Simulation summary

(0001) face of alpha-quartz SiO2 bearing 9.7 geminal silanols per square nanometer, etch step (*O)Si(OH)3 + H2O(g) + H2O(g) → *OH + H2O(g) + Si(OH)4(g) (H2O breaking the last Si-O back bond, with a second H2O as the proton's relay; once the site has reacted with 1 H2O), 1.44 nm² cell by HSE06-D3(BJ)//r2SCAN+rVV10 with a CCSD(T) cluster correction (remark: not checked against measurements) => combined adsorption energy E_ads of both molecules in the pre-reaction complex (negative if favourable) -1.08 eV, ΔE_rxn with reactants and products at infinite separation 1.25 eV, energy change on forming the adsorbed products from the separated reactants -0.88 eV